According to HSE06 hybrid DFT, monoclinic Pd₅Mn₃ (P2/m, monoclinic) (remark: doubtful: it includes the strain energy of another functional's geometry) has a formation energy of -0.61 eV/atom.
At the DFT (PBEsol) level, Co3Ag2Cu2 (I4mm) shows a formation energy of 0.24 eV/atom.
According to DFT (PBEsol), tetragonal In₄GeO₃ (I4/mmm, tetragonal) has a formation energy of -0.67 eV/atom.
At the SevenNet-0 (machine-learned potential) level, orthorhombic Co₄Hf₆Si₃Ge₃ (Amm2, orthorhombic) shows a formation energy of -0.78 eV/atom.
According to revTPSS, ZrAuGa (P63/mmc) (remark: doubtful: it includes the strain energy of another functional's geometry) has a formation energy of -0.64 eV/atom.
At the rev-vdW-DF2 level, trigonal PtFeSe (P3̄m1, trigonal) shows a formation energy of -0.03 eV/atom.
At the r2SCAN meta-GGA level, monoclinic TiLa₄AsTe₂ (P2/m, monoclinic) shows a formation energy of -1.12 eV/atom.
At the DFT (PBEsol) level, monoclinic InAg₂Ni₃ (C2, monoclinic) shows a formation energy of 0.10 eV/atom.
At the vdW-DF level, tetragonal AlCd₂O₄ (I4/mmm, tetragonal) (remark: doubtful: it includes the strain energy of another functional's geometry) shows a formation energy of -1.65 eV/atom.
According to r2SCAN+SOC, monoclinic Sn₄Cu₂Pd (C2/m, monoclinic) (remark: doubtful: it includes the strain energy of another functional's geometry) has a formation energy of -0.10 eV/atom.
According to HSE06 hybrid DFT, tetragonal GaFeZr₂C (P4/mmm, tetragonal) (remark: not the ground state) has a formation energy of -0.53 eV/atom.
According to r2SCAN meta-GGA, tetragonal Co₃MoTi₄ (P4/mmm, tetragonal) has a formation energy of -0.24 eV/atom.